Simulation summary

[HISS] interstitial H near the interface of orthorhombic Hf0.5Zr0.5O2(100) on amorphous SiO2, 2.8 Å into the amorphous SiO2 from interface 2, bonded to 1 O at charge +1, bonded to 1 Si + 1 Zr at charge -1 (remark: one site in one model; its depth differs with its charge; the same calculation in HSE06 missed its lab check): (+1/-1) charge transition level above the VBM of orthorhombic Hf0.5Zr0.5O2 = 4.36 eV